First-principles data

At the DFT (PBEsol) level, cadmium diarsenate (space group Fd-3m) (constrained to the Cd2Sb2O7 lattice) shows an average nearest-neighbor distance of 2.037 Å and a mean As-site bond distance (CN = 6) of 1.962 Å.
At the DFT (PBE) level, AuBe5-type ZrNi5 (space group F-43m) (+2.4% biaxial strain in the (111) plane, other dimensions held) shows an average nearest-neighbor distance of 2.513 Å, a minimum first-shell distance around Ni of 2.373 Å and a maximum distance from Ni to its first-shell neighbors of 2.963 Å.
According to DFT (PBEsol), TiCo2Al2 (space group I4mm) (+2% strain along [100], no Poisson relaxation) has an average nearest-neighbor distance of 2.479 Å, a minimum first-shell distance around Ti of 2.521 Å and a maximum distance from Ti to its first-shell neighbors of 3.006 Å.
At the PBE+D3(BJ) level, ZrSnS4 (space group P-3m1) (constrained to the ZrSnSe4 lattice) shows an average nearest-neighbor distance of 2.608 Å and a mean S-site bond distance (CN = 3) of 2.608 Å.
At the DFT (PBEsol) level, aluminium arsenide (constrained to the GaAs lattice) shows an average nearest-neighbor distance of 2.451 Å and a mean Al-site bond distance (CN = 4) of 2.451 Å.
At the DFT (PBE) level, Hg2Cd (space group I4/mmm) (on the lattice of Hf2Cd) shows an average nearest-neighbor distance of 3.100 Å and a mean Hg-site bond distance (CN = 12) of 3.157 Å.
At the DFT (PBEsol) level, ordered SrHf0.5Zr0.5O3 (space group P4/mmm) (constrained to the Ba2HfZrO6 lattice) shows an average nearest-neighbor distance of 2.248 Å and a mean Sr-site bond distance (CN = 12) of 2.945 Å.
According to DFT-LDA, a 2D sheet of MnC2N2S2 has an average nearest-neighbor distance of 1.408 Å, a thickness d from the bottommost to the topmost atom of 2.924 Å, a cell length a of 3.250 Å, a lattice constant b of 10.21 Å and a mean Mn-site bond distance (CN = 2) of 1.835 Å.
According to DFT (PBE), TaNbO5 (space group Pmn21) (+3% uniaxial strain along [001], other dimensions held) has an average nearest-neighbor distance of 1.898 Å, a minimum first-shell distance around O of 1.802 Å and a maximum distance from O to its first-shell neighbors of 2.341 Å.
According to DFT (PBEsol), KNbO3 (space group Amm2) (+1.5% shear strain between [100] and [010]) (remark: doubtful) has an average nearest-neighbor distance of 2.077 Å and a maximum distance from K to its first-shell neighbors of 2.960 Å.
According to PBE+D3(BJ), AlPSe4 (space group I222) (constrained to the AlPS4 lattice) has an average nearest-neighbor distance of 2.255 Å and a mean Se-site bond distance (CN = 2) of 2.305 Å.
According to DFT (PBE), ordered Mg0.75Cd0.25Te (space group P-43m) (+1.12% shear, axes [001] and [110]) has an average nearest-neighbor distance of 2.820 Å, a minimum first-shell distance around Cd of 2.865 Å and a maximum distance from Cd to its first-shell neighbors of 2.871 Å.
According to r²SCAN+D3(BJ), α-beryllium dichloride (space group Ibam) ((001) plane strained biaxially by +3.6%, remaining dimensions unchanged) has an average nearest-neighbor distance of 2.028 Å, a minimum first-shell distance around Cl of 2.028 Å and a maximum distance from Cl to its first-shell neighbors of 2.028 Å.
According to DFT (PBEsol), ordered In0.8Al0.2As (space group Cm) (+3% strain along [010], no Poisson relaxation) has an average nearest-neighbor distance of 2.585 Å, a minimum first-shell distance around In of 2.642 Å and a maximum distance from In to its first-shell neighbors of 2.666 Å.
According to DFT (PBE), CdSnO3 (space group R32) (+3% biaxial strain in the (11-20) plane, other dimensions held) has an average nearest-neighbor distance of 2.156 Å, a minimum first-shell distance around Cd of 2.246 Å and a maximum distance from Cd to its first-shell neighbors of 2.262 Å.
At the DFT (PBE) level, In2AlPSb2 (space group P3m1) (constrained to the In2GaPSb2 lattice) shows an average nearest-neighbor distance of 2.649 Å and a mean Al-site bond distance (CN = 4) of 2.699 Å.
At the DFT (PBE) level, WIrO4 (space group Pmmm) (+1% uniaxial strain along [100], other dimensions held) shows an average nearest-neighbor distance of 1.993 Å, a minimum first-shell distance around W of 1.953 Å and a maximum distance from W to its first-shell neighbors of 2.067 Å.
At the DFT (PBEsol) level, a 2D sheet of copper monoxide (in-plane uniaxial ε = +2.4%, ⊥ shortest lattice translation) shows an average nearest-neighbor distance of 1.913 Å, a thickness d from the bottommost to the topmost atom of 0.476 Å, a minimum first-shell distance around Cu of 1.913 Å, a maximum distance from Cu to its first-shell neighbors of 1.969 Å and an in-plane transverse strain of -1.247 %.
At the rev-vdW-DF2 level, PbSi5C5Sn (space group P3m1) ((0001) plane strained biaxially by +1.6%, remaining dimensions unchanged) shows an average nearest-neighbor distance of 2.018 Å, a minimum first-shell distance around Sn of 2.257 Å and a maximum distance from Sn to its first-shell neighbors of 2.257 Å.
According to DFT (PBEsol), Hf2Au (space group I4/mmm) (constrained to the Hf2Cu lattice) has an average nearest-neighbor distance of 2.844 Å and a mean Au-site bond distance (CN = 12) of 2.942 Å.
According to r2SCAN meta-GGA, SnSi5N8 (space group Pm) (on the lattice of GeSi5N8) has an average nearest-neighbor distance of 1.726 Å and a mean Sn-site bond distance (CN = 4) of 1.948 Å.
According to DFT (PBEsol), titanium(III) nitride ((001) plane strained biaxially by +2%, remaining dimensions unchanged) has an average nearest-neighbor distance of 2.103 Å, a minimum first-shell distance around N of 2.103 Å and a maximum distance from N to its first-shell neighbors of 2.145 Å.
According to r2SCAN meta-GGA, Ti4VCN4 (space group Immm) (+1.6% biaxial strain in the (001) plane, other dimensions held) has an average nearest-neighbor distance of 2.123 Å, a minimum first-shell distance around N of 2.124 Å and a maximum distance from N to its first-shell neighbors of 2.169 Å.
According to DFT (PBE), TiGe (space group F-43m) (on the lattice of PbGe) has an average nearest-neighbor distance of 2.784 Å and a mean Ti-site bond distance (CN = 4) of 2.784 Å.